First-principles data

1. lutetium monosilicide (Cmcm, orthorhombic), native Si interstitial: PBEsol + dilute-defect thermodynamics (remark: not checked against measurements) effective energy of formation of the defect at low temperature, stoichiometric crystal 3.16 eV